Simulation summary

[PBEsol at r²SCAN's lattice] diamond cubic Si [Fd-3m], complex of a substitutional Sb impurity and a substitutional N impurity (Sb_Si–N_Si), charge 0, C3v symmetry, local vibrational mode: the only one, 2-fold degenerate: harmonic frequency calculated in the 64-atom host supercell with one k-point = 685 cm⁻¹
[rev-vdW-DF2] α-cristobalite SiO2(101) with 4.9 single silanols per nm², band of the O-Si stretch of SiH3 bonded to O (mixed with the Si-O stretch of O bonded to Hf and Si; symmetric Hf-O stretch of O bonded to Hf and Si; one mode per cell) at the reacting site after the step Hf-O-H* + SiH3(NiPr2) → Hf-O-SiH3* + HNiPr2 (earlier: HfCl4 binds at O-H and loses Cl as HCl, then H2O replaces the grafted group's Cl with OH, releasing HCl (three times)), 1.6 nm² cell (remark: such values missed their lab check in r2SCAN+rVV10; the product may have lower forms): harmonic vibrational wavenumber ν̃ = 1039 cm⁻¹